Simulation summary

okayamalite (Ca₂B₂SiO₇), -1% [100] uniaxial strain by r2SCAN meta-GGA (remark: doubtful) -> direction-averaged hole mass m_h (harmonic mean) 4.613 m_0
BaNb2O6 (space group Pmma), +1.2% biaxial strain in the (001) plane by r2SCAN meta-GGA (remark: doubtful) -> direction-averaged hole mass m_h (harmonic mean) 2.801 m_0
SnS2 (space group Fd-3m), +3.6% shear strain between [001] and [110] by HLE16 (remark: doubtful) -> direction-averaged hole mass m_h (harmonic mean) 1.279 m_0
Mg2 Pb2 Se5 Sn1 (space group I4/mmm) by r2SCAN meta-GGA -> direction-averaged hole mass m_h (harmonic mean) 0.121 m_0
As4 Ba3 Cu2 Mg2 (space group P3̄m1) by optB88-vdW (remark: doubtful: the gap is so narrow that the bands may be inverted) -> direction-averaged hole mass m_h (harmonic mean) 0.100 m_0
Li1 Nb1 Os1 Sn1 (space group F4̄3m) by DFT-LDA (remark: doubtful: the gap is so narrow that the bands may be inverted) -> direction-averaged hole mass m_h (harmonic mean) 0.485 m_0
Li1 Mg1 Na1 Se4 Zr1 (space group P2/m), -1.5% [100] uniaxial strain, lateral dimensions fixed by r2SCAN meta-GGA -> direction-averaged hole mass m_h (harmonic mean) 0.470 m_0, energy difference ΔE with respect to the unstrained lattice 1.491 meV/atom, σ_uniaxial (tensile > 0) -1.495 GPa
Hf3 S5 Te1 (space group P31m) by rev-vdW-DF2 -> direction-averaged hole mass m_h (harmonic mean) 0.359 m_0